Simulation summary

| Crystal | Symmetry | Method | States at the Fermi level [per eV per atom] |
|---|---|---|---|
| Ba4Nb3O12Sc | Im-3m, cubic | r2SCAN | 0.27 |
| ZrSnSb | P4/nmm | r2SCAN | 0.37 |
| Pd2Si2Y | I4/mmm, tetragonal | r2SCAN | 0.42 |
| Au4GaZn8 | Pmm2, orthorhombic | r2SCAN | 0.26 |
| GaSnSr4 | C2/c, monoclinic | r2SCAN | 0.33 |
| AgAuBaZn2 | Imm2, orthorhombic | r2SCAN | 0.45 |
| IrRhSc2 | Fm-3m, cubic | r2SCAN | 0.27 |
| HfZr3Pd4 | Pm | r2SCAN | 0.76 |
| NpAsP | P4/nmm | r2SCAN | 0.49 |
| Mg14ZrV | Amm2 | r2SCAN | 0.42 |
| AgAu4Cu5 | Pmmm, orthorhombic | r2SCAN | 0.28 |
| MnRh4Al5 | P4/mmm | r2SCAN | 0.24 |
| AlNiSn | F-43m, cubic | r2SCAN | 0.32 |
| LiPuZrS4 | Imma | r2SCAN | 0.044 |
| CuMg6Pd | I4/mmm, tetragonal | r2SCAN | 0.28 |
| MgPtIn5 | P4/mmm | r2SCAN | 0.41 |
| Hf4Cu2Zn5 | P2/m | r2SCAN | 0.64 |
| Au4MgSc | C2/m, monoclinic | r2SCAN | 0.40 |
| Cr3GeN | P-421m, tetragonal | r2SCAN | 0.47 |
| titanium aluminide | Cmcm, orthorhombic | r2SCAN | 0.72 |
| CaPt3Ge2 | P6/mmm | r2SCAN | 0.61 |
| CoPt6Zn5 | Immm, orthorhombic | r2SCAN | 0.29 |
| Co8Fe4Ga3Si | R-3m, rhombohedral | r2SCAN | 0.23 |
| MgZrSn | Pnma | r2SCAN | 0.38 |